Calculated properties

rev-vdW-DF2 predicts that Hf(CH3NCH2)* dissociation to Hf* + CH3NCH2* on the Si-terminated (210) surface of HfSi, axes ordered b < c < a (remark: the saddle has no imaginary mode on a rigid slab) has a stretched Hf-N bond length in the TS geometry (bond breaking) of 3.95 angstrom, a Q_ads^TS (Bader, net) of -0.75 e and a ΔZPE‡ (forward) of -0.01 eV.
rev-vdW-DF2 gives the reaction Hf(N(CH3)2)(Cp)* → Hf(Cp)* + N(CH3)2* on Hf/N-terminated HfN(100) a stretched Hf-N bond length in the TS geometry (bond breaking) of 3.41 angstrom, an absolute value of the transition-state imaginary frequency, frozen slab of 164 cm^-1, a Q_ads^TS (Bader, net) of -0.50 e and a ΔZPE‡ (forward) of -0.04 eV.